Calculated properties

Formula	Symmetry	Functional	Theoretical electronic band gap [eV]
Co3PdNi4	C2/m	DFT (r2SCAN)	0.00